DFT results

| formula | case | functional | remark | bond length Cl-Zr [Å] | bond length Cl-Ga (to the surface) [Å] | height above the adsorbate-free surface's top heavy atom [Å] |
|---|---|---|---|---|---|---|
| OH-terminated amorphous InGaZnO₄ (6.9 OH nm⁻²) | Cl atom (in Cl2Zr; bonded to Zr, and to Ga of the surface) of the adsorbed product of the step O-H* + O-ZrCl3* → (O)2ZrCl2* + HCl (earlier: ZrCl4 binds at O-H and loses Cl as HCl), coverage 0.86 per nm² | r²SCAN+rVV10 | one small patch, and a learned potential made the glass; the surface is metastable, as it has a lower form; the product may have lower forms | 2.58 | 2.60 | 0.2 |